We ran B3LYP-D4/C-PCM on the second transition state in the aqueous oxidation of the Si-Si bond of SiF3-SiH2CH3 (a cluster model of carbon-doped silicon) by peracetic acid (3 further explicit waters, etchant at 1 mol/L, multistep oxidation; at this point: Si-O forms, Si-Si breaks, O-O breaks and H transfer) and found that its silicon–silicon separation along the bond to the leaving group is 2.427 angstrom and its magnitude of the imaginary wavenumber is 459 1/cm. When 2H-MoSe2 (P63/mmc) with 6.25% of the Se atoms replaced by I (2.0×10²¹ cm⁻³) (neutral dopants periodically arranged in the layered bulk, cell fixed to the undoped r2SCAN+rVV10 one, spin-orbit interaction omitted) is calculated with HSE06 on r²SCAN+rVV10 geometries (remark: not checked against measurements; its carriers are neither clearly free nor bound), the energy of the electron valley a fraction 0.25 from K toward H, referenced to the CBM, undoped host is 0.171 eV, the depth of the valence valley at K below the valence band edge in the undoped host is 0.274 eV and the doping-induced change in the energy separation between the valence band maximum and the valence valley at K is -0.019 eV. We ran HSE on the (C_O–Cl_O) defect complex in baddeleyite (zirconium oxide) (charge 0, spin 1/2, on the O site with 4 Zr at a mean 2.21 Å and the O site with 3 Zr at a mean 2.09 Å, about C1 symmetry, nucleus: Zr with 5 O at 2.06 to 2.26 Å, 1 C at 2.31 Å and 1 Cl at 2.43 Å, 2.31 Å from the atom with the most spin) (remark: this charge is never the stable one) and found that its CQ(⁹¹Zr) is -25.1 MHz, its asymmetry parameter η is 0.58, its net spin within the atom's Voronoi cell is 0.039 electrons, its Ns↑ − Ns↓ in the atom's PAW sphere is 0.004 electrons, its PAW-sphere p spin population of the atom is 0.002 electrons and its Nd↑ − Nd↓ in the atom's PAW sphere is 0.026 electrons. When AlH3(N(CH3)3) adsorbed on Al-terminated θ-CuAl2(001) precovered with 2.2 Me-amd per nm² (1.83 nm² cell, Me-amd: N,N'-dimethylacetamidinate) is calculated with RPBE//rev-vdW-DF2 (remark: the same calculation in rev-vdW-DF2 missed its lab check on clean surfaces; the layer has a lower arrangement that the search missed), the E_ads (negative if bound) is 0.72 eV. When a single Zn adatom at a close-packed step of Al(100) is calculated with transition-state theory on PBEsol with r²SCAN+rVV10's prefactor (remark: the same calculation in r2SCAN+rVV10 missed its lab check on barriers; the prefactor is assumed, and may be tenfold off), the exchange rate per path for step descent at 25 °C is 5300 s⁻¹, the exchange rate per path for step descent at 100 °C is 350000 s⁻¹, the exchange rate per path for step descent at 250 °C is 4.1e+07 s⁻¹ and the exchange rate per path for step descent at 400 °C is 5.7e+08 s⁻¹. When near-interfacial N_i defect in a SiO2/Si3N4 stack (1.2 Å inside a-SiO2 from interface 1, coordinated by 1 N (q = +3) or 3 Si (q = -3)) is calculated with TASK (remark: one site in one model; a metastable level in HSE06; includes a wider rearrangement of the stack; the defect moves or rebonds away from this site; not converged with the cell's size; the same calculation in HSE06 missed its lab check), the E(-2/-3) − EV, with EV of amorphous Si3N4 is 1.15 eV. When a Ga atom (bonded to 4 O; 3.56 Å from the defect) at an O vacancy (charge +2; the missing O was bonded to 1 Ga and 3 Zn; nearest metals Ga at 2.0 Å, Zn at 2.1 Å, Zn at 2.7 Å, Zn at 2.8 Å and Ga at 3.4 Å) in non-crystalline In–Ga–Zn oxide with [In]:[Ga]:[Zn] = 1:3:6 is calculated with r²SCAN (remark: not checked against measurements; a learned potential made the glass; without the cell's charged background, about 0.2 eV higher per unit of positive charge; with the core hole its sign may differ), the initial-state Ga 1s core-level binding energy shift relative to the Ga average in the defect-free film is -0.10 eV and the initial-state Ga 1s core-level binding energy shift relative to the same atom in the defect-free structure is -0.02 eV. We ran LC-ωPBE-D3(BJ)/SMD//B3LYP-D4 on the aqueous cleavage of the Si-O bond of Si(OH)3-OC2H5 (a cluster model of deposited SiO2) by water (helped by H3PO4) (3 extra explicit H2O, [etchant] = 1 M, associative pathway) (remark: this method missed its lab check; in ωB97M-V/SMD it lies below a neighboring minimum, so is no barrier from that side) and found that its Gibbs energy of activation for TS1 measured from the separated reactants (Si-O formation and H transfer, 25 °C) is 60.9 kJ/mol and its ΔG(separated reactants → Si-O cleavage TS3) at 25 °C is 68.5 kJ/mol. We ran r²SCAN on Be migration by the vacancy mechanism in NbC (Fm-3m) (on C's site, paired with a vacancy of C) and found that its Q_Bader(Be), lowest-energy state is 0.14 e, its Be magnetic moment in the lowest-energy configuration is 0 μB, its ΔV_rel (ground state) is 2.4 Å³ and its nearest beryllium-niobium separation in the lowest-energy state is 2.24 angstrom. When the reaction As-Se + NH3 → As-NH2 + H-Se of one molecule with one As-Se bond in amorphous-phase As2Se3 (one site selected for a low-lying transition state and product, d(As–Se) = 2.43 Å, ∠As–Se–As = 91°, attacked As with 3 Se neighbors, leaving Se with 2 As) is calculated with PBE0-D3(BJ) on r²SCAN+rVV10 geometries (remark: not checked against measurements; a learned potential made the glass), the insertion energy of the intact molecule from the gas phase to a site beside the bond in the empty glass is -0.31 eV. When the reaction O-H* + O-TiCl3* → (O)2TiCl2* + HCl (later ligand exchange; following O-H* + TiCl4 → O-TiCl3* + HCl; the grafted Ti is bonded to one O and one OH of the surface) on amorphous InGaZnO4 with 6.9 OH per nm² (1.16 nm² cell) is calculated with transition-state theory on r²SCAN+rVV10 (remark: this method missed its lab check on barriers; one patch of a glass that a learned potential made; the products lie above the transition state), the base-10 logarithm of the rate constant in s⁻¹ for crossing the activation barrier at 100 °C is 3.8, the base-10 logarithm of the rate constant in s⁻¹ for crossing the activation barrier at 200 °C is 5.7, the base-10 logarithm of the rate constant in s⁻¹ for crossing the activation barrier at 300 °C is 6.9 and the base-10 logarithm of the rate constant in s⁻¹ for crossing the activation barrier at 400 °C is 7.8. We ran RPBE on r²SCAN geometries on vacancy-mediated rhodium diffusion in iridium monosilicide (IrSi) (#62) (replacing iridium, paired with an iridium vacancy, b the shortest and c the longest axis) (remark: not checked against measurements) and found that its impurity–vacancy binding energy (positive if attractive) is 0.01 eV. We ran r²SCAN on an O atom (bonded to 2 Ga and 1 Zn; 3.58 Å from the defect) at an O vacancy (charge 0; the missing O was bonded to 1 Ga and 3 Zn; nearest metals Zn at 1.6 Å, Zn at 1.6 Å, Zn at 1.9 Å, Ga at 2.2 Å and Ga at 3.2 Å) in amorphous Ga-Zn-O with Ga:Zn = 1:1 (remark: such values missed their lab check; a learned potential made the glass) and found that its ¹⁷O QCC (C_Q) is 4.23 MHz and its electric field gradient asymmetry parameter is 0.62. We ran r²SCAN+rVV10 on a surface Ta atom (bonded to 2 H and 10 Ta, and to 2 C of the adsorbate; 0.2 Å above the adsorbate-free surface's top heavy atom) beside reacted C2H4 (split into C2H2 (on Ta) and 2 × H (on Ta)) on bare Ta(110) (coverage 0.81 per nm²) (remark: other products may be lower) and found that its length of the Ta–H bond is 1.99 angstrom, its shortest Ta–Ta bond length is 2.86 angstrom, its length of the longest tantalum–tantalum bond is 3.37 angstrom, its smallest r(Ta–C) to the adsorbed species is 2.36 angstrom and its largest Ta(surface)–C(adsorbate) bond distance is 2.37 angstrom. When the elementary reaction SiH3SiH* → SiH3* + SiH* on the Sc–Si termination of ScSi(010) (indices for a cell with c < a < b) is calculated with harmonic transition-state theory on rev-vdW-DF2 (remark: this method missed its lab check on barriers; the saddle has no imaginary mode on a rigid slab), the log10 of the forward rate constant in s⁻¹ at 200 °C is 9.9, the log10 of the forward rate constant in s⁻¹ at 300 °C is 10.4, the log10 of the forward rate constant in s⁻¹ at 400 °C is 10.8 and the 300 °C reverse rate constant per site at unit coverages, log10(k/s⁻¹) is 6.4. We ran HSE06 ΔSCF on r²SCAN+rVV10 geometries on a C atom (in C11H10Co2O5; bonded to 2 C and 2 Co) of the adsorbed product of the step CCTBA → CO* + C11H10Co2O5* (CCTBA dissociates at its Co-C bond) on clean monoclinic HfO2(-111) slab (at a coverage of 0.76/nm²) (remark: not checked against measurements; the product may have lower forms) and found that its core-level C 1s binding-energy shift (relative to C bonded to 2 C and 2 Co in gaseous CCTBA) is -0.63 eV.